DFT results

| Formula | Space group | Method | Remark | Result |
|---|---|---|---|---|
| orthorhombic PbHg3S3Te | Pmn2_1 | r2SCAN | - | directional harmonic mean hole mass ⟨1/mh*⟩⁻¹ 0.600 m_0 |
| monoclinic Cd5ZnS4Se2 | Cm | AM05 | - | directional harmonic mean hole mass ⟨1/mh*⟩⁻¹ 0.321 m_0 |
| monoclinic ScYGe2O7 | C2 | PBEsol | doubtful | directional harmonic mean hole mass ⟨1/mh*⟩⁻¹ 1.884 m_0 |
| triclinic Al2Na2SeS3 | P1 | MVS | - | directional harmonic mean hole mass ⟨1/mh*⟩⁻¹ 1.921 m_0 |
| KCdP | P-6m2 | v2-sregTM | - | directional harmonic mean hole mass ⟨1/mh*⟩⁻¹ 0.214 m_0 |
| tetragonal Tl2TeS4 | I4/m | PBEsol | doubtful | directional harmonic mean hole mass ⟨1/mh*⟩⁻¹ 0.741 m_0 |
| monoclinic PtZnSrO4 | P2/m | PBEsol | doubtful | directional harmonic mean hole mass ⟨1/mh*⟩⁻¹ 1.087 m_0 |
| tetragonal Bi2Ca3Ba2O2 | P-4m2 | r2SCAN | - | directional harmonic mean hole mass ⟨1/mh*⟩⁻¹ 0.251 m_0; maximum phonon frequency at Γ (simulation cell) 427.6 cm-1 |
| hexagonal AlYO3 | P6_3cm | PBEsol | doubtful | directional harmonic mean hole mass ⟨1/mh*⟩⁻¹ 1.622 m_0 |
| orthorhombic Au3Cu3As2 | Fmmm | PBEsol | - | directional harmonic mean hole mass ⟨1/mh*⟩⁻¹ 0.449 m_0; maximum phonon frequency at Γ (simulation cell) 340.1 cm-1 |
| tetragonal Bi2ZnSrCs2 | P-4m2 | r2SCAN | - | directional harmonic mean hole mass ⟨1/mh*⟩⁻¹ 0.612 m_0 |
| hexagonal SrLiSb | P-6m2 | PBEsol+D3 | doubtful: the gap is so narrow that the bands may be inverted | directional harmonic mean hole mass ⟨1/mh*⟩⁻¹ 0.396 m_0 |
| monoclinic InAcLi2Se3S | Cm | PBEsol | - | directional harmonic mean hole mass ⟨1/mh*⟩⁻¹ 0.626 m_0; G_Hill 24.20 GPa; Young's modulus E in the Hill approximation 62.48 GPa; Voigt-Reuss-Hill Poisson ratio ν_VRH 0.291; longitudinal sound velocity vl (polycrystalline) 3.863 km/s |
| rhombohedral LiBa2O2Br | R-3m | r2SCAN+D4 | doubtful | directional harmonic mean hole mass ⟨1/mh*⟩⁻¹ 2.056 m_0 |
| Rb2NaIrCl6 | I4/m | r2SCAN | doubtful | directional harmonic mean hole mass ⟨1/mh*⟩⁻¹ 2.437 m_0 |
| monoclinic SnBePAs | Cc | TASK | - | directional harmonic mean hole mass ⟨1/mh*⟩⁻¹ 0.228 m_0 |
| trigonal Zn4Mg2SeTe5 | P3m1 | PBEsol+D3(BJ)+U | - | directional harmonic mean hole mass ⟨1/mh*⟩⁻¹ 0.286 m_0 |
| monoclinic Lu2Ac2Te5S | Cm | r2SCAN | - | directional harmonic mean hole mass ⟨1/mh*⟩⁻¹ 0.417 m_0; mixing enthalpy with respect to Cmcm AcLuS3 and Cmcm AcLuTe3 52.38 meV atom⁻¹ |
| triclinic BiSb3P4O4 | P1 | rVV10 | - | directional harmonic mean hole mass ⟨1/mh*⟩⁻¹ 0.247 m_0; G_Hill 18.85 GPa; Young's modulus E in the Hill approximation 47.41 GPa; Voigt-Reuss-Hill Poisson ratio ν_VRH 0.258; longitudinal sound velocity vl (polycrystalline) 3.430 km/s |
| trigonal LuBaO6Cl | P312 | r2SCAN+D4 | - | directional harmonic mean hole mass ⟨1/mh*⟩⁻¹ 3.621 m_0 |
| orthorhombic Ba4SiGeO8 | Pmn2_1 | PBEsol | doubtful | directional harmonic mean hole mass ⟨1/mh*⟩⁻¹ 3.157 m_0 |
| hexagonal AgCs3O | P6_3/mmc | r2SCAN+D4 | doubtful | directional harmonic mean hole mass ⟨1/mh*⟩⁻¹ 2.357 m_0 |
| monoclinic Ba4PI4Br | C2/m | LDA | - | directional harmonic mean hole mass ⟨1/mh*⟩⁻¹ 0.883 m_0 |
| orthorhombic Cu2CaGeS4 | I222 | HSE06 | doubtful | directional harmonic mean hole mass ⟨1/mh*⟩⁻¹ 0.815 m_0 |
| rhombohedral LiYSTe | R-3m | PBEsol | - | directional harmonic mean hole mass ⟨1/mh*⟩⁻¹ 0.671 m_0; G_Hill 19.83 GPa; Young's modulus E in the Hill approximation 52.48 GPa; C11 73.30 GPa; C12 44.12 GPa |
| Ag3TiF7 | Cm | r2SCAN | doubtful | directional harmonic mean hole mass ⟨1/mh*⟩⁻¹ 5.604 m_0 |
| Sn3O2I2 | C2/m | rVV10 | - | directional harmonic mean hole mass ⟨1/mh*⟩⁻¹ 0.395 m_0 |
| triclinic ordered BaAs0.25P2.75 | P1 | LDA | doubtful | directional harmonic mean hole mass ⟨1/mh*⟩⁻¹ 1.016 m_0 |
| orthorhombic Mg2Cd2S3Se | Pmm2 | mBJ | doubtful | directional harmonic mean hole mass ⟨1/mh*⟩⁻¹ 0.975 m_0 |
| trigonal RhLiAgNaH6 | P3m1 | r2SCAN+D3(BJ)-ATM | - | directional harmonic mean hole mass ⟨1/mh*⟩⁻¹ 0.765 m_0; maximum phonon frequency at Γ (simulation cell) 1911 cm-1 |
| orthorhombic Cd3HgSe2Te2 | Cmm2 | r2SCAN | - | directional harmonic mean hole mass ⟨1/mh*⟩⁻¹ 0.144 m_0; G_Hill 14.39 GPa; Young's modulus E in the Hill approximation 39.02 GPa; Voigt-Reuss-Hill Poisson ratio ν_VRH 0.355; longitudinal sound velocity vl (polycrystalline) 3.231 km/s |
| trigonal AgScSe2 | P3m1 | LDA | - | directional harmonic mean hole mass ⟨1/mh*⟩⁻¹ 0.292 m_0 |